First-principles data

| Formula | Space group | Case | Theory | Remark | Result | observed |
|---|---|---|---|---|---|---|
| Sb2Te3 (antimony telluride) | R-3m, no. 166 | (0001) biaxial strain, ε = +2% | r²SCAN+D3(BJ) | - | total energy per atom referenced to zero strain 5.784 meV/atom; average in-plane stress (tensile positive) 1.398 GPa | - |
| AlPO4 | I-4 | - | DFT (r2SCAN) | without LO-TO splitting | top zone-centre optical mode 1117 cm^-1 | - |
| FePtNi2 | R-3m, no. 166 | uniaxial strain ∥ [0001]: -1% | DFT-PBEsol | - | electronic DOS in a window of about ±0.2 eV centered on the Fermi energy 1.056 states/eV per atom; average Fermi velocity 3.202 10⁵ m/s; degree of spin polarisation around EF -63.37 %; largest on-site spin moment 2.665 Bohr magnetons; total energy per atom referenced to zero strain 1.229 meV/atom; stress along the uniaxial loading direction (positive for tension) -3.157 GPa | - |
| ZrPtS4 | - | freestanding sheet, +2% in-plane uniaxial strain perpendicular to the shortest lattice vector | HSE06@PBE | - | calculated Eg^dir 2.032 eV | - |
| GeSiO3 | Amm2, no. 38 | - | DFT-PBEsol | - | V/N 11.6 A^3/atom | - |
| Rb2MnSe2O6 | R-3m | - | DFT (r2SCAN) | - | net magnetization 0.00 μ_B/atom | - |
| Sr2PtO2S2 | Imm2 | at 3 GPa | DFT-PBE | - | unit-cell edge length a 4.073 Å; b-axis length 4.555 Å; c-axis lattice parameter 14.01 Å; calculated density 5.960 g/cc; ⟨dNN⟩ 2.265 Å; shortest bond length from O to its first coordination sphere 2.032 Å | - |
| TiNbCo4 | F-43m | +3.6% biaxial strain in the (111) plane, other dimensions held | DFT-PBEsol | - | electronic DOS in a window of about ±0.2 eV centered on the Fermi energy 1.509 states/eV per atom; degree of spin polarisation around EF -20.33 %; largest on-site spin moment 0.714 Bohr magnetons; average in-plane stress (tensile positive) 16.40 GPa | - |
| HfZr3S8 | I-42m, no. 121 | - | DFT (LDA) | - | average electron effective mass 0.19 m0 | - |
| Ge3N4 (germanium nitride) | I-43d, no. 220 | - | DFT (LDA) | - | V/N 11.2 A^3/atom | - |
| YCdInO4 | R3m, no. 160 | - | SevenNet-0 (machine-learned potential) | - | single-crystal elastic constant C44 27.15 GPa; Voigt-Reuss-Hill Poisson ratio ν_VRH 0.382; polycrystalline longitudinal sound velocity 5.098 km s⁻¹; speed of sound (shear waves, polycrystal) 2.228 km s⁻¹; elastic Debye temperature θD 299.5 K | - |
| Nb (niobium) | - | - | DFT (r2SCAN) | - | electronic DOS in a window of about ±0.2 eV centered on the Fermi energy 1.470 states/eV per atom; average Fermi velocity 5.742 10⁵ m/s | - |
| K2AgNiF6 | Fm-3m, no. 225 | - | PBE+U | - | largest on-site spin moment 1.740 Bohr magnetons | - |
| V2Mo2O11 | R-3m | - | PBE+D3(BJ) | - | calculated Eg^dir 0.746 eV | - |
| TaVO5 | P21/m | +3% biaxial strain in the (010) plane, other dimensions held | DFT-PBEsol | doubtful | average electron effective mass 2.28 m0 | - |
| Sr2MnCoO6 | P4/mmm | - | DFT (LDA) | - | electronic DOS in a window of about ±0.2 eV centered on the Fermi energy 0.645 states/eV per atom; degree of spin polarisation around EF 11.12 %; largest on-site spin moment 2.193 Bohr magnetons | - |
| Co4GaGe3 | Pmc2_1, no. 26 | at 1.5 gigapascals | PET-OMat-S (machine-learned potential) | - | V/N 13.2 A^3/atom | - |
| Y4CdAs4S | R3m, no. 160 | uniaxial [0001] strain of +2%, laterally clamped | PET-OMat-S (machine-learned potential) | - | total energy per atom referenced to zero strain 2.717 meV/atom; stress along the uniaxial loading direction (positive for tension) 1.333 GPa | - |
| Al5PAs3Sb | Cm, no. 8 | - | LAK | doubtful: it includes the strain energy of another functional's geometry | enthalpy of formation -0.51 eV/atom | - |
| ZrSnS2Se2 | - | freestanding sheet, uniaxial strain εxx = +2%, x ∥ shortest lattice vector | DFT-PBEsol | - | total energy per atom referenced to zero strain 3.098 meV/atom; uniaxial stress (tension positive) 1.247 N/m | - |
| NiAgIn4 | I422, no. 97 | - | DFT (r2SCAN) | - | V/N 20.2 A^3/atom | - |
| ScPb2SbO6 | P4/mmm, no. 123 | at 4 gigapascals | DFT (r2SCAN) | - | V/N 13.1 A^3/atom | - |
| PbAl2SnO6 | Fm-3m, no. 225 | - | DFT-PBE | - | electronic DOS in a window of about ±0.2 eV centered on the Fermi energy 0.426 states/eV per atom | - |
| AlN (aluminum nitride) | - | - | PBE+D3(BJ)-ATM | - | εs 8.6 | static permittivity 8.9 (hexagonal, at 1 MHz) |